Q: What does GGA-PBEsol give for L12 FePt3 (space group Pm-3m) (remark: not the ground state)?
A: The frequency of the lowest Γ-point optical mode (negative values denote imaginary frequencies) is 111.8 1/cm.

Q: What does PBE+U give for Zn3Cd2MgSe6 (space group No. 157) (uniaxially strained by +2.4% along [1-100], zero transverse strain)?
A: The average electron effective mass is 0.12 m₀.